Computed values

| compound | space group | case | measured | method | remark | result |
|---|---|---|---|---|---|---|
| KScO2 | R-3m | +3% uniaxial strain along [1-100] | - | DFT (PBEsol) | - | ΔE vs. the undeformed cell 7.216 meV atom⁻¹; uniaxial stress (tension positive) 5.830 GPa |
| Au2Ge | Fd-3m | - | - | DFT (PBEsol) | - | volume per atom 19.1 Å³ per atom |
| MoVC | P3m1 | on the lattice of TaVC | - | vdW-DF-C09 | - | near-Fermi-level density of states (DOS, window half-width ≈ 0.2 eV) 0.534 states/eV per atom; average Fermi velocity 4.320 10⁵ m/s |
| TiMoGe2Si2 | F222 | - | - | DFT (PBE) | - | volume per atom 14.8 Å³ per atom |
| NbWSSe3 | P3m1 | +1% biaxial strain in the (0001) plane, other dimensions held | - | PBE+D3(BJ) | - | near-Fermi-level density of states (DOS, window half-width ≈ 0.2 eV) 0.455 states/eV per atom |
| TiSiC2 | P6_3mc | - | - | PET-MAD-S 1.6 (machine-learned potential) | - | lowest q = 0 optical phonon frequency ν_opt (minus sign if imaginary) 128.2 cm⁻¹ |
| W2MoTaS8 | P-6m2 | - | - | rev-vdW-DF2 | doubtful | near-Fermi-level density of states (DOS, window half-width ≈ 0.4 eV) 0.173 states/eV per atom |
| AlB2P2As | Imm2 | -2% uniaxial strain along [010] | - | HSE06@PBE | doubtful: the step to a band edge, which was taken from another method's bands, may not hold here | calculated E_gap 1.00 eV |
| VPtS2Se2 | P-3m1 | -0.8% biaxial strain in the (0001) plane | - | PBE+D3(BJ) | - | a-axis lattice constant 3.486 Å; c lattice constant 21.25 Å; calculated density 6.951 g/cm3; nearest-neighbor distance averaged over all atoms 2.434 Å; shortest center-to-vertex distance in the V coordination polyhedron 2.406 Å; first-shell V bond distance (max.) 2.508 Å |
| Ga3AlSb4 | P-4m2 | - | - | PET-OMAD-S (machine-learned potential) | without LO-TO splitting | ω_max(Γ) 326 cm⁻¹ |
| MoSSe | - | sheet, +2% biaxial strain in its plane | - | DFT (r2SCAN) | - | E_vac − E_CBM 4.51 eV |
| Sr3Mn2O8 | R-3m | on the lattice of Ba3Mn2O8 | - | DFT (PBEsol) | - | highest spin moment of any atom 1.600 μB |
| ScGe2SbS5 | P3m1 | - | - | DFT (LDA) | - | volume per atom 20.3 Å³ per atom |
| InS | I4/mcm | - | InS (Pnnm): density = 5.18 g/cm³ | DFT (r2SCAN) | - | calculated density 4.758 g/cm3; nearest-neighbor distance averaged over all atoms 2.697 Å; a-axis lattice constant 7.877 Å; c lattice constant 6.609 Å; mean distance d_avg of the 2 nearest atoms from the S site 2.494 Å |
| CdZnAsI | R3m | - | - | PET-MAD-S 1.6+D3(BJ) (machine-learned potential) | without LO-TO splitting | ω_max(Γ) 268 cm⁻¹ |
| CdSe | P6_3mc | on the lattice of CdS | unstrained CdSe (phase not stated): electron mass = 0.13 m_e (300 K, zincblende and wurtzite not distinguished) | DFT (PBE) | - | average electron effective mass 0.08 mₑ |